Simulation summary

reaction Hf(cyclo[CCHCHCHCH])Cl* → Hf(cyclo[CCHCHCHCH])* + Cl* on Hf/N-terminated HfN(100); rev-vdW-DF2; Hf-Cl distance in the transition state (breaking bond): 3.92 Å; magnitude of the transition state's imaginary frequency (rigid slab): 47 cm-1; net Bader charge on the adsorbate in the transition state: -0.81 e; zero-point correction to the forward barrier: -0.01 eV